First-principles data

Calculations on polar orthorhombic (Pca21) HfO2 with La on 12.5% of the cation sites and F on 6.25% of the anion sites (stress-free, one quasi-random Hf28La4O60F4 cell, single domain, axis 1 the long one and 3 along the polarization as counted from fluorite) with DFT (LDA) (remark: not checked against measurements) yield a C11 of 365 GPa, a C22 of 361 GPa, a C33 of 374 GPa, a C23 of 145 GPa, a C13 of 135 GPa and a C12 of 151 GPa.
Calculations on Al at the coincidence interface of Ru(0001) with Si-terminated 3C-SiC(111) (substituting on the most open Ru site, one solute atom per 0.76 nm², matched at 4:3 surface cells, rotated by 30°, SiC strained by 1.4% and 1.4%) with DFT-r2SCAN (remark: not checked against measurements; an idealized interface, with no sites tried inside the SiC) yield a segregation energy relative to a substitutional site in bulk Ru (negative = favorable segregation) of -0.60 eV.
Calculations on two-HF cleavage of the B-O bond of the BSG cluster B(OH)F-OSi(OH)3, aqueous phase (3 additional explicit water molecules, 1 M preassociated etchant, associative pathway) with ωB97M-V/SMD//B3LYP-D4 (remark: this method missed its lab check; no saddle was found, so a constrained structure stands in for it) yield a free energy at 25 °C of the transition state TS2 for B–O cleavage with 3-fold H transfer relative to the reactants at infinite separation of 31.3 kJ mol⁻¹.
With LAK with a full core hole on r2SCAN geometries, we obtain for an O atom (neighbours Ga at 1.85 Å (which has 4 O), Ga at 1.99 Å (5 O), In at 2.23 Å (6 O), In at 2.47 Å (5 O); 3.33 Å from the defect) at an O vacancy (charge +2; the missing O was bonded to 2 Ga and 1 Zn; nearest metals Zn at 2.3 Å, Ga at 2.5 Å, Ga at 2.7 Å, In at 3.3 Å and Ga at 3.8 Å) in amorphous InGaZnO4 of low density (5.24 g/cm³) (remark: such values missed their lab check; a learned potential made the glass; includes a lasting rearrangement of the glass) an O K-edge XAS onset shift vs. the same atom in the defect-free structure of -0.45 eV and a change in oxygen K-edge X-ray absorption centroid energy from that of the same atom without the defect of 0.34 eV.
With r2SCAN+rVV10, we obtain for an NbOI2-type monolayer of NbOFCl (F above, Cl below) (optimized from a polar starting geometry) (remark: not checked against measurements; another form is lower than the polar one) a closest Nb–O contact around 6-coordinate Nb of 1.84 angstrom, a largest Nb–O interatomic distance for Nb with 6 neighbours of 2.01 angstrom, a closest Nb–F contact around 6-coordinate Nb of 2.10 angstrom, a largest Nb–F interatomic distance for Nb with 6 neighbours of 2.14 angstrom, a closest Nb–Cl contact around 6-coordinate Nb of 2.41 angstrom and a largest Nb–Cl interatomic distance for Nb with 6 neighbours of 2.49 angstrom.
Calculations on the second intermediate in the aqueous cleavage of the Hf-O bond of HfF3-OSi(OH)3 (a cluster model of a silicate of Hf) by HF (3 further explicit waters, etchant at 1 mol/L, a path on which the metal first binds the new group; at this point: with the bond whole and a new group other than water on the metal) with ωB97M-V/SMD//B3LYP-D4 yield a Wiberg bond order between the central Hf and the leaving O of 0.34 and an IAO charge on the leaving O of -0.86 e.
Calculations on Pt on free-standing pristine 1L 1H-WSe2 under +4% biaxial strain (tensile) with r2SCAN+rVV10 (remark: not checked against measurements; the top is a crossing of two electronic states; assumes that the spin changes freely) yield a penetration barrier through the sheet from the most stable site of 1.16 eV.
With RPBE//r2SCAN+rVV10, we obtain for the reaction Rh(acac)3* → Rh(acac)3(g) at the added Rh atom (originally bonded to 3 Rh) on Rh(111) with one atom added on the surface (in-plane supercell area: 1.55 nm2) (remark: not checked against measurements; a state may be metastable; crowded by its periodic images; its electronic state is in doubt; r2SCAN+rVV10's magnetism here may be an artefact) a ΔE_des of the etch product of -1.93 eV.
Calculations on the etch step (*Ge)Ge(OH)3 + H2O(g) → *GeH + Ge(OH)4(g) (H2O breaking the last Ge-Ge back bond; once the site has reacted with 2 H2O) on H/Ge(111) at a coverage of one H on every top-layer Ge atom (lateral cell size: 1.25 nm²) with r2SCAN+rVV10 yield a barrier ZPE correction (referenced to the adsorbed initial state) of -0.02 eV, a zero-point energy correction to the TS energy with respect to the isolated reactants of 0.08 eV and a zero-point contribution to the adsorption energy of the reactant of 0.1 eV.
With rev-vdW-DF2, we obtain for an adlayer of atomic I on Al/Cu-terminated θ-CuAl2(101) (1.41 nm² cell) (remark: not checked against measurements; the surface itself rearranges) an integral formation energy per adsorbate at 5.7 nm⁻², referred to gaseous I2 of -1.63 eV and an integral formation energy per adsorbate at 7.1 nm⁻², referred to gaseous I2 of -1.44 eV.
With RPBE on rescaled rev-vdW-DF2 geometries, we obtain for one ruthenium atom incorporated on the silicon sublattice of TiSi at 5.0 Å below the Si/Ti-terminated (210) face (axis convention b < c < a) (remark: the same calculation in rev-vdW-DF2 missed its lab check on pure metals) a Ru_Si defect formation energy with chemical potentials from solid Ru and solid Si of 1.42 eV.
With DFT-r2SCAN, we obtain for TiO2 (titania) (space group I4_1/amd) (anatase, uniaxial-stress tensile loading along [100]) (remark: not checked against measurements; approximate; only a few wavevectors were tested) a σ_true at first loss of stability (by phonon softening) of 6.48 GPa and a tensile engineering strain at first instability of 2.8 %.